First-principles data

formula  symmetry  system  method  average displacement of first-nearest-neighbor atoms away from the defect site [Å]  maximum host-atom displacement [Å]
CdSn6ZnO8  Pm, #6  neutral Va_Sn center (site 6 of 6), 32-atom cell  r²SCAN+D3(BJ)  0.218  0.961
TiNb2Mo3  Cmm2  neutral Mo vacancy (next to 8 Mo), 24-atom cell  r2SCAN  -0.028  0.106
Zr8Al2C3N3  P-3m1, #164  neutral Va_Al center, 48-atom cell  r2SCAN  -0.012  0.076
KBiSSe  R3m, #160  neutral S_Se center, 28-atom cell  HSE06  -0.051  0.065
LaCu2Zn2  I4/mmm, #139  neutral Zn_La center, 25-atom cell  r2SCAN  -0.043  0.211
MgLa2Cu3Zn4  P-4m2, #115  neutral Cu_Mg center, 40-atom cell  r2SCAN  -0.092  0.197
CuTiZrS4  Imma  neutral Cu vacancy, 28-atom cell  r2SCAN  0.007  0.062
Cs2Na3LiAs2  Pm  neutral Li vacancy, 32-atom cell  r2SCAN  -0.079  0.586
CsCu4Se3  P4/mmm, #123  neutral Va_Se center (4-fold site), 32-atom cell  PBEsol  -0.063  0.211
In3Ga2As4Sb  Cm, #8  neutral Ga_In center (site 2 of 3), 30-atom cell  r2SCAN  -0.137  0.142
Hf12ZrAl3  P4/mmm, #123  neutral Al_Hf center (site 4 of 5), 32-atom cell  r2SCAN  -0.027  0.109
RbNaO  P4/nmm, #129  neutral Va_Na center, 24-atom cell  r2SCAN  0.179  0.179
Cd2HgTe3  P-4m2, #115  neutral Te_Hg center, 24-atom cell  r2SCAN  0.132  0.638
Ag2AuVS4  I-42m, #121  neutral antisite vanadium on the Au sublattice, 32-atom cell  r2SCAN  -0.149  0.150
Sr2ZnGa2  C2/m, #12  neutral Zn_Ga center (4-fold site), 30-atom cell  r2SCAN  0.021  0.097
Ca3YHf2As6  C2/m, #12  neutral Va_As center (site 2 of 2), 36-atom cell  r2SCAN  0.218  0.342